Simulation summary

Mo4 Se7 Te1 (Cm, monoclinic)
functional: optB88-vdW
cell volume per atom: 23 Å³ per atom